DFT results

an O vacancy with added NH near the interface of amorphous Al2O3 on amorphous SiO2 (1.2 Å into the amorphous Al2O3 from interface 1) was studied in r2SCAN meta-GGA (remark: one site in one model; this method missed its lab check), where its equilibrium N-H bond length, charge state 0 equals 1.018 Å, its harmonic ν(N-H) at charge state 0 equals 3421 cm-1, its anharmonically corrected N-H stretching frequency, q = 0 equals 3255 cm-1, its harmonic N-D stretch wavenumber at charge state 0 equals 2500 cm-1 and its N-D stretch frequency including anharmonicity, defect charge 0 equals 2411 cm-1.